First-principles data

RPBE on r²SCAN geometries predicts that Os on Si's site in TiSi2 (Fddd) (remark: not checked against measurements) has a heat of solution of osmium (references: bulk Os and bulk Si) of 1.48 eV.
PBEsol on rescaled r²SCAN geometries gives iodine trapped by the carbon vacancy in TaC (tantalum(IV) carbide) (Fm-3m) (I with 6 Ta and 12 C neighbors, incl. vacancy formation, μ_I from HI with H2 released, μ_C from pure C) (remark: not checked against measurements; the small cell strains the trapped impurity, raising its energy) a heat of solution without zero-point correction of 8.91 eV and a solution energy including r2SCAN zero-point energy of 8.95 eV.